With BLYP, we obtain for marcasite-type RuP2 an energy of formation of -0.5 eV/atom.